PBEsol predicts that orthorhombic Al<sub>2</sub>Ga<sub>3</sub>N<sub>3</sub>O<sub>3</sub> (Pmm2) has a computed band gap of 2.1 eV. GAM predicts that rhombohedral Sc<sub>2</sub>NS (R-3m) has a mean atomic volume of 15 Å3/atom. PBEsol predicts that LaLu3N2Se2F2 (Cm) (+0.5% biaxial strain in the (010) plane) has a lowest zone-center optical phonon frequency (negative if imaginary) of 63.50 cm-1, a direction-averaged optical dielectric constant of 6.268 and a zero-frequency electronic refractive index (directional average) of 2.504. PBEsol gives ScCuSn (P63mc) (on the lattice of ScPtSn) (remark: doubtful) a phonon-induced electrical resistivity parallel to the basal plane at 300 K of 16.19 μΩ·cm, a phonon-limited resistivity along the c axis at 300 K of 42.67 μΩ·cm, an electron-phonon coupling constant λ of 0.077 and an electron mean free path λ (300 K) of 24.39 nm.